Simulation summary

## amorphous Se-Ge-Ga (31 at.% Ge and 11 at.% Ga, balance Se)
r²SCAN+rVV10 results
remark: a learned potential made the glass
phonon heat capacity C_v(500 K) in the harmonic approximation: 0.322 J/g·K
phonon heat capacity C_v(600 K) in the harmonic approximation: 0.324 J/g·K

## amorphous Si89H11 at 2.263 g/cm³
r²SCAN+rVV10 results
remark: a learned potential made the glass
phonon heat capacity C_v(500 K) in the harmonic approximation: 0.874 J/g·K
phonon heat capacity C_v(600 K) in the harmonic approximation: 0.902 J/g·K

## amorphous Co-B-Hf-Sc (22 at.% B, 18 at.% Hf and 5 at.% Sc, balance Co)
r2SCAN results
remark: a learned potential made the glass
phonon heat capacity C_v(500 K) in the harmonic approximation: 0.340 J/g·K
phonon heat capacity C_v(600 K) in the harmonic approximation: 0.346 J/g·K

## amorphous Cu58Si28P14
r2SCAN results
remark: a learned potential made the glass
phonon heat capacity C_v(500 K) in the harmonic approximation: 0.491 J/g·K
phonon heat capacity C_v(600 K) in the harmonic approximation: 0.496 J/g·K

## amorphous C72Si28 at 2.176 g/cm³
r²SCAN+rVV10 results
remark: a learned potential made the glass
phonon heat capacity C_v(500 K) in the harmonic approximation: 1.09 J/g·K
phonon heat capacity C_v(600 K) in the harmonic approximation: 1.19 J/g·K

## amorphous In-Zn-W-O (cation ratio In:Zn:W = 55:26:19)
r²SCAN+rVV10 results
remark: a learned potential made the glass
phonon heat capacity C_v(100 K) in the harmonic approximation: 0.173 J/g·K
phonon heat capacity C_v(150 K) in the harmonic approximation: 0.243 J/g·K
phonon heat capacity C_v(200 K) in the harmonic approximation: 0.296 J/g·K
phonon heat capacity C_v(250 K) in the harmonic approximation: 0.335 J/g·K
phonon heat capacity C_v(300 K) in the harmonic approximation: 0.364 J/g·K
phonon heat capacity C_v(400 K) in the harmonic approximation: 0.400 J/g·K

## amorphous Si-N-O (24 at.% N and 8 at.% O, balance Si, 2.502 g/cc)
r²SCAN+rVV10 results
remark: a learned potential made the glass
phonon heat capacity C_v(500 K) in the harmonic approximation: 0.896 J/g·K
phonon heat capacity C_v(600 K) in the harmonic approximation: 0.937 J/g·K

## amorphous Zn19Te81 oxide
r²SCAN+rVV10 results
remark: a learned potential made the glass
phonon heat capacity C_v(100 K) in the harmonic approximation: 0.193 J/g·K
phonon heat capacity C_v(150 K) in the harmonic approximation: 0.264 J/g·K
phonon heat capacity C_v(200 K) in the harmonic approximation: 0.316 J/g·K
phonon heat capacity C_v(250 K) in the harmonic approximation: 0.354 J/g·K
phonon heat capacity C_v(300 K) in the harmonic approximation: 0.382 J/g·K
phonon heat capacity C_v(400 K) in the harmonic approximation: 0.418 J/g·K

## amorphous Hf90Zr10 oxide
r²SCAN+rVV10 results
remark: a learned potential made the glass
phonon heat capacity C_v(100 K) in the harmonic approximation: 0.118 J/g·K
phonon heat capacity C_v(150 K) in the harmonic approximation: 0.176 J/g·K
phonon heat capacity C_v(200 K) in the harmonic approximation: 0.222 J/g·K
phonon heat capacity C_v(250 K) in the harmonic approximation: 0.256 J/g·K
phonon heat capacity C_v(300 K) in the harmonic approximation: 0.281 J/g·K
phonon heat capacity C_v(400 K) in the harmonic approximation: 0.313 J/g·K

## amorphous Hf-Y-Ta-O (cation ratio Hf:Y:Ta = 56:34:10)
r²SCAN+rVV10 results
remark: a learned potential made the glass
phonon heat capacity C_v(100 K) in the harmonic approximation: 0.133 J/g·K
phonon heat capacity C_v(150 K) in the harmonic approximation: 0.197 J/g·K
phonon heat capacity C_v(200 K) in the harmonic approximation: 0.247 J/g·K
phonon heat capacity C_v(250 K) in the harmonic approximation: 0.284 J/g·K
phonon heat capacity C_v(300 K) in the harmonic approximation: 0.310 J/g·K
phonon heat capacity C_v(400 K) in the harmonic approximation: 0.343 J/g·K

## amorphous (Hf₀.₇₇Ti₀.₁₃Si₀.₁)O₂
r²SCAN+rVV10 results
remark: a learned potential made the glass
phonon heat capacity C_v(100 K) in the harmonic approximation: 0.127 J/g·K
phonon heat capacity C_v(150 K) in the harmonic approximation: 0.190 J/g·K
phonon heat capacity C_v(200 K) in the harmonic approximation: 0.241 J/g·K
phonon heat capacity C_v(250 K) in the harmonic approximation: 0.280 J/g·K
phonon heat capacity C_v(300 K) in the harmonic approximation: 0.309 J/g·K
phonon heat capacity C_v(400 K) in the harmonic approximation: 0.347 J/g·K

## amorphous Al-Zr-O (cation ratio Al:Zr = 77:23)
r²SCAN+rVV10 results
remark: a learned potential made the glass
phonon heat capacity C_v(500 K) in the harmonic approximation: 0.817 J/g·K
phonon heat capacity C_v(600 K) in the harmonic approximation: 0.857 J/g·K